Formula, Space group, Method, Volume [Å³/atom]
RuPtRh2Al8, "C2/m, monoclinic", revPBE, 18